Crystal	Symmetry	System	Theory	Remark	Result
tetragonal intermetallic CrPd₄	I4/m	(001) surface, thickness t = 5.8 Å	HSE06	not the ground state	vacuum work function 4.7 eV
trigonal intermetallic TiTaW	P3m1	(11-20) surface, thickness t = 11.3 Å	LDA	-	theoretical band gap 0.0 eV
tetragonal intermetallic Ir₅CoAl₄	P4/mmm	(110) surface, thickness t = 6.3 Å	PBEsol	-	γ_surf 2.3 J m-2
monoclinic KAuCdS₂ (potassium gold cadmium sulfide)	P2/c	(010) surface, thickness t = 5.3 Å	PET-OMat-S (machine-learned potential)	-	γ_surf 0.4 J m-2
hexagonal Mg₂NiSi (magnesium nickel silicide)	P6₃/mmc	(10-10) surface, thickness t = 10.6 Å	LDA	-	vacuum work function 3.7 eV
rhombohedral CsGdS₂ (cesium gadolinium sulfide)	R-3m	neutral Gd interstitial (Gdᵢ), 28 atoms per supercell	PBEsol	doubtful	total magnetic moment per cell 56.07 Bohr magnetons; maximum local spin moment 6.897 Bohr magnetons
trigonal Ba₃ScBi₂O₉ (barium scandium bismuth oxide)	P-3m1	-	HSE06	-	electronic DOS in a window of about ±0.4 eV centered on the Fermi energy 0.084 states/eV per atom
ZrCuGe	P4/nmm	-	r2SCAN	-	V/N 16 Å3/atom
intermetallic MgLa₂Ga₂	-	slab cut parallel to the (100) plane, thickness t ≈ 8 Å (ordered-cell indices), Si substitution at the outermost Ga sites	LDA	-	electronic DOS in a window of about ±0.2 eV centered on the Fermi energy 0.796 states/eV per atom
tetragonal LaPdGeN	P4/nmm	(100) surface, thickness t = 3.9 Å	PET-MAD-S 1.6 (machine-learned potential)	-	γ_surf 1.0 J m-2
orthorhombic YGeBi	Cmcm	-	PBEsol	-	K_0 69 GPa
CoNi2Zn	I4/mmm	(100) surface, 5.3 Å film	SOGGA	-	theoretical band gap 0.0 eV